Calculations on Ag3Zn5Al3 (P3m1) with G0W0@r2SCAN yield a G0W0 quasiparticle lifetime of electrons 2 eV above the Fermi level of 12.9 fs, a G₀W₀ IMFP for 2 eV electrons of 12.5 nm, a G₀W₀ IMFP for 5 eV electrons of 2.8 nm, a G0W0 hole lifetime at 2 eV of 15.8 fs and a hole λ_inel (2 eV, G₀W₀) of 17.6 nm.